{"compound": "RhSi/Si(110) interface, with segregated Pt", "method": "r²SCAN with HSE06 band edges", "remark": "this method failed its lab check", "n-type barrier height [eV]": 0.67, "p-type barrier height [eV]": 0.45}
{"compound": "Sc3In/Si(001) interface", "method": "r²SCAN with HSE06 band edges", "remark": "this method failed its lab check", "n-type barrier height [eV]": 0.16, "p-type barrier height [eV]": 0.96}
{"compound": "cubic Nb3Sn(100) on a cubic YN(100) substrate", "method": "r²SCAN+rVV10 with HSE06 band edges", "remark": "this method failed a lab check: a barrier's change between two metals on one substrate", "n-type barrier height [eV]": -0.21, "p-type barrier height [eV]": 1.28}
{"compound": "Imm2 Cu2GeTe3(010) on Cm InGa3N4(010) [wurtzite (11-20)]", "method": "r²SCAN+rVV10 with HSE06 band edges", "remark": "this method failed a lab check: a barrier's change between two metals on one substrate", "n-type barrier height [eV]": 0.55, "p-type barrier height [eV]": 1.64}
{"compound": "Ta2AlC/CdTe(001) interface", "method": "r²SCAN with HSE06 band edges", "remark": "this method failed its lab check", "n-type barrier height [eV]": 0.51, "p-type barrier height [eV]": 0.73}
{"compound": "In(101) on Mg2SiO4(100) (olivine structure)", "method": "r²SCAN+rVV10 with HSE06 band edges", "n-type barrier height [eV]": 2.80}
{"compound": "MoSi2 on Si(001), with segregated Y", "method": "r²SCAN with HSE06 band edges", "remark": "this method failed its lab check", "n-type barrier height [eV]": 0.41, "p-type barrier height [eV]": 0.70}
{"compound": "interstitial O at the type-A CoSi2(111)/Si(111) interface", "system": "1.95×10¹⁴ per cm²", "method": "DFT (r2SCAN)", "remark": "a lone dopant may differ; an idealized interface; this method failed its lab check", "electron Schottky barrier height [eV]": 0.17, "Φ_Bp [eV]": 0.60}